First-principles data

1. a-InGaZnO4 (low density, 5.53 g/cc), O atom (bonded to 1 In, 1 Ga and 1 Zn; 3.71 Å from the defect) at an O vacancy holding two H (charge +2; as one H on metal and a hydroxyl; the missing O was bonded to 2 In, 1 Ga and 1 Zn; nearest metals Ga at 1.7 Å, Zn at 2.0 Å, In at 2.6 Å, In at 2.9 Å and Ga at 3.1 Å): DFT-r2SCAN (remark: such values missed their lab check; a learned potential made the glass) C_Q(¹⁷O) 6.00 MHz, asymmetry parameter η of the electric field gradient tensor 0.51